solid Ru(tmeda)(acac)2, crystal of discrete molecules packed in P-1, 2 f.u. in the primitive cell / rev-vdW-DF2 / average Ru-O bond distance: 2.038 angstrom / average Ru-N bond distance: 2.159 angstrom / shortest intermolecular d(H···H): 2.11 angstrom / intermolecular d_min(C···H): 2.77 angstrom / intermolecular d_min(O···H): 2.53 angstrom
solid Ru(C5H7O3)3 (C5H7O3 has SMILES COC(=O)C=C(C)[O-]), hypothetical molecular crystal isostructural with its aluminum counterpart, space group P-1, 2 formula units per primitive cell / rev-vdW-DF2 / average Ru-O bond distance: 2.015 angstrom / intermolecular d_min(O···H): 2.31 angstrom / shortest intermolecular d(H···H): 2.16 angstrom / shortest intermolecular d(C···C): 3.42 angstrom